Compound  Symmetry  System  Method  Result  experiment
TiSi  #65  -  DFT-PBE  lattice constant a 3.637 Å; lattice constant b 4.218 Å; lattice constant c 3.812 Å  -
CrB-type ZrNi(010) surface  -  film thickness 9.9 Å  DFT-r2SCAN  work function 3.69 eV  -
Pd2Pt2Te3SeS4  -  nanosheet  RPBE  calculated band gap 1.10 eV  -
zinc blende GaAs(110) surface  -  film thickness 16.3 Å  DFT-PBEsol  surface energy 0.70 J/m2  surface energy 0.86 J/m² (zinc-blende, (110) face)